DFT results

According to PBE, S₃W [Pm3̄m] (P = 4 GPa) (remark: doubtful: it includes the strain energy of another functional's geometry) has an enthalpy difference with respect to the P6/mmm structure of -13.30 meV atom⁻¹.